First-principles data

When a surface N atom (bonded to 5 Ti, and to Mo of the adsorbate; level with the adsorbate-free surface's top heavy atom) beside the adsorbed product of the step MoF6 → MoF5* + F* on bare TiN(100) (coverage 0.86 per nm²) is calculated with r2SCAN ΔSCF on r2SCAN+rVV10 geometries (remark: its lab check passed, but had no case like this; the program warned about the relaxation's electronic state; may be in another magnetic state; the product may have lower forms; may include a change of magnetic state), the core-level N 1s binding energy (from the Fermi level, calibrated to one measured line) is 396.55 eV, the core-level N 1s binding-energy shift (relative to the substrate's own line) is -0.67 eV and the final-state (screening) part of the N 1s shift (relative to the substrate's own line) is -0.95 eV.